{"compound": "HfZrO4", "space_group": "Pc", "system": "Al on Hf's site next to Y on Zr's site, polar orthorhombic phase, Hf and Zr in alternate (001) planes, charge -1, spin 1/2, about C1 symmetry, nucleus: Zr with 7 O at 2.00 to 2.31 Å, 3.2 Å from the atom with the most spin", "method": "r2SCAN on HSE06 geometries", "remark": "this charge is never the stable one; the isotropic part lacks core polarization; in a test radical the isotropic part was over 25% off the all-electron value", "⁹¹Zr anisotropic hyperfine coupling constant b (A∥ = a + 2b) [MHz]": -0.12}